First-principles data

| compound | case | functional | remark | log10 of the probability of reaction per impinging gas molecule at 300 °C, provided the layer does not block it |
|---|---|---|---|---|
| the reaction HCOOH* → HCO* + OH* on Ru(0001) precovered with 2.9 PF3 per nm² | 1.02 nm² cell | harmonic transition-state theory on optB88-vdW//rev-vdW-DF2 | the same calculation in rev-vdW-DF2 missed its lab check on clean surfaces' barriers; any barrier to entering the layer is left out | -0.1 |
| decomposition of surface-bound H2O to surface-bound OH and H on Ir(111) with 2.9 coadsorbed PF3 per nm² | A = 1.03 nm² | harmonic transition-state theory on r²SCAN+rVV10//rev-vdW-DF2 | the same calculation in rev-vdW-DF2 missed its lab check on clean surfaces' barriers; any barrier to entering the layer is left out | -3.7 |